PBEsol gives Li1 Pb1 Rh1 Ti1 (space group F-43m, #216) a bulk modulus of 129 GPa.

mBJ predicts that Hg2 S1 Te2 Zn1 (space group Cm, #8) has a computed smallest direct gap of 0.630 eV.

PBEsol predicts that Au2CrO2 (space group P-3m1) (-1% biaxial strain in the (0001) plane) (remark: without LO-TO splitting) has a highest zone-center phonon frequency of 545 cm-1.

HSE12s predicts that Ga1 Gd3 O1 (space group Pm-3m, #221) (uniaxial strain ε = -2.4% along [001]) (remark: not the ground state) has a net magnetic moment of 4.52 μB/atom.

PET-OMAD-S (machine-learned potential) gives Mg1 S3 Sn1 (space group Pnma, #62) a volume of 20.2 Å³/atom.

MACE-MPA-0 (machine-learned potential) predicts that Au1 Pd1 Zn1 Zr1 (space group F-43m, #216) has a formation energy of -0.54 eV/atom.

PET-OMat-S (machine-learned potential) predicts that Ca2 Pd1 Se1 (space group R-3m, #166) has a bulk modulus of 44 GPa.

r2SCAN+SOC gives IrNiCu (space group I4mm) (at 7.5 GPa) a volume of 11.8 Å³/atom.

G0W0+BSE predicts that Al2 Se4 Te1 (space group I4/m, #87) (remark: doubtful: the k-mesh, or the interpolation on it, may be too coarse) has a binding energy of the lowest direct exciton of 0.413 eV.

SevenNet-0 (machine-learned potential) gives Re1 Rh2 (space group Cmcm, #63) (+2% biaxial (010) strain at constant perpendicular cell length) a lowest optical phonon at the zone centre (negative if imaginary) of 33.83 cm⁻¹.

PBEsol gives As3 Ga1 In3 Sb1 (space group Amm2, #38) (ε<sub>biax</sub> = +3.6% in the (100) plane) (remark: without LO-TO splitting) a highest zone-center phonon frequency of 206 cm-1.

r2SCAN gives Mg1 Sn2 Y1 (space group P4/mmm, #123) a density of states within about 0.2 eV of the Fermi level of 0.435 states/eV per atom, a mean Fermi velocity of 7.468 10⁵ m/s, a Drude plasma energy (mean over directions) of 6.620 eV, a Drude plasma energy (in the basal plane) of 7.039 eV, a Drude plasma energy (along c) of 5.689 eV and a resistivity times mean free path, ρλ (mean over directions) of 11.18 10⁻¹⁶ Ω m².